1. magnesium oxide, Ga–H complex (Ga_Mg–H_i), minimum-energy configuration at every charge state: hybrid DFT (HSE06) (remark: the pair may not be bound; it may have changed its form; not checked against measurements) transition level above the valence band top at +2% biaxial strain in the (001) plane in the most favourable orientation (+2/0) 3.978 eV